Calculated properties

formula, case, theory, remark, result
amorphous Ga₂O₃, "O atom (neighbours Ga at 1.83 Å (which has 4 O), Ga at 1.88 Å (5 O), Ga at 2.03 Å (5 O)), pristine, quenched model 5, 1 eV broadening, energies calibrated against the measured ZnO peak", LAK with a full core hole on r²SCAN geometries, such values missed their lab check; a learned potential made the glass, "O K-edge absorption threshold (taken at a cross-section of 0.25 Mb) 532.89 eV; center of mass of the O K-edge XAS spectrum between 528 and 548 eV 538.87 eV; location of the 1st of 3 maxima in the O K-edge absorption cross-section 534.5 eV; energy of the 2nd of 3 peaks in the O K-edge XANES 539.8 eV; E_peak (O K-edge absorption, peak 3 of 3) 543.8 eV"
clean (111) surface of iridium, "C atom (bonded to H, C and Co, and to Ir of the surface) of intact adsorbed dicobalt hexacarbonyl tert-butylacetylene, adsorbed at an areal density of 0.63/nm²", RPBE ΔSCF on r²SCAN+rVV10 geometries, "its lab check passed, but had no case like this; partly dissociated, with a bond stretched by over 18%; at best metastable, as a reacted form is lower", "binding energy of the C 1s photoemission line (zero at the Fermi level, calibrated using one measured line) 283.49 eV"
interstitial H in amorphous In-Sn-Zn oxide (In:Sn:Zn = 1:1:1), 150-atom sample no. 6, DD-PBE0, "a learned potential made the glass; the activation energy is too high, to judge by measurements on In-Ga-Zn oxides", "effective long-range hopping barrier with the deepest site as energy zero, charge +1 1.49 eV"
a-ZrO₂/a-SiO₂ stack, Zr atom (bonded to 7 O at 2.00 to 2.57 Å; 4.2 Å from the defect's centre; 2.9 Å into the amorphous ZrO2 from the interface) at interstitial H (charge -1; 3.1 Å into the amorphous ZrO2 from the interface) in a stack, r²SCAN ΔSCF on HSE06 geometries, atoms' shifts narrowly missed their lab check; one small model of the interface, ΔE_B(Zr 3d) relative to the same atom in the defect-free system -0.05 eV
monolayer ZrSe2 on a polar monolayer of CuBiP2Se6, "√3×√3 on 1×1 cells, rotated by 30°, the polar layer strained to fit, the polar layer's dipole away from ZrSe2, which lies on its side without the Cu", rev-vdW-DF2, not checked against measurements; sensitive to the choice of valence shells, layer-layer binding energy 19.30 meV/Å^2; perpendicular distance between facing atomic planes of neighbouring layers 3.070 Å
gaseous SnClI3, name: chlorotriiodotin, G0W0@ωB97X-D3(BJ)//ωB97X-D3(BJ), not checked against measurements, "binding energy of occupied level 8, counted from the highest, with levels of like energy grouped 22.2 eV; binding energy of occupied level 9, counted from the highest, with levels of like energy grouped 25.1 eV"
ordinary Si-Si bond in the interfacial region of SiO₂ on relaxed Si₀.₇₅Ge₀.₂₅(001), "0.7 Å deep in Si₀.₇₅Ge₀.₂₅ from interface 2, site coordinated by 1 O and 3 Si", TASK, one site in one model; shallow levels aren't counted, stable charge state for E_F from E_V to E_C in Si₀.₇₅Ge₀.₂₅ 0.00 e
"ZnS in the flat-layer P6_3/mmc-type hexagonal structure (planarity imposed), 33.3% of cation sites occupied by Ca", "zero pressure, one Zn₃₂Ca₁₆S₄₈ SQS", DFT (r2SCAN), not checked against measurements, relative energy (wurtzite phase = 0) 155.2 meV per formula unit